Simulation summary

At the r2SCAN+rVV10 level, ferroelectric orthorhombic (Pca2_1) Hf0.5Zr0.5O2(111) sandwiched between short-circuited Rh(111) electrodes (6 cation planes thick, ordered alloy, fcc Rh strained to fit the film, abrupt single-domain model, polarization counted from cubic fluorite, with 1/2 O removed for each outermost cation at its top interface, polarized toward the top interface, at the interface that the polarization points away from) (remark: not checked against measurements) shows an areal density of contacts from the film's O to the electrode's Rh of 11.0 per nm², a shortest length of contacts from the film's O to the electrode's Rh of 1.98 Å, a mean length of contacts from the film's O to the electrode's Rh of 2.19 Å, an areal density of contacts from the film's Zr to the electrode's Rh of 17.7 per nm², a shortest length of contacts from the film's Zr to the electrode's Rh of 2.90 Å and a mean length of contacts from the film's Zr to the electrode's Rh of 3.44 Å.